With HSE06-D3(BJ)//r²SCAN+rVV10, we obtain for the reaction Ta-O-H* + SiH(NMe2)3 → Ta-O-SiH(NMe2)2* + HNMe2 (next cycle's ligand exchange; following O-H* + TaCl5 → O-TaCl4* + HCl and then O-TaCl4* + H2O → O-TaCl3(OH)* + HCl and then O-TaCl3(OH)* + H2O → O-TaCl2(OH)2* + HCl and then O-TaCl2(OH)2* + H2O → O-TaCl(OH)3* + HCl and then O-TaCl(OH)3* + H2O → O-Ta(OH)4* + HCl; the grafted Ta is bonded to one O and one OH of the surface) on α-cristobalite SiO2(101) with a single-silanol surface concentration of 4.9 × 10¹⁴ cm⁻² (in-plane supercell area of 1.63 nm²) (remark: not checked against measurements) an adsorption energy before reaction (negative if bound) of -1.32 eV, a reaction energy (from the separated reactants to the separated products) of -1.08 eV, a reaction energy (from the separated reactants to the separated products, at the best site found) of -1.26 eV, a reaction energy (from the separated reactants to the adsorbed products, before desorption) of -1.48 eV and a desorption energy of the gaseous product of 0.41 eV.
Calculations on the reaction SiH4(g) → SiH3* + H* (dissociative adsorption) at two top atoms that face each other across a trough (bare Si and bare Si) on otherwise H-terminated Si(110) (A = 1.25 nm² per surface cell) with r²SCAN+rVV10 (remark: not checked against measurements) yield an adsorption energy before reaction (negative if bound) of -0.18 eV and a reaction energy (from the separated reactants to the product) of -2.36 eV.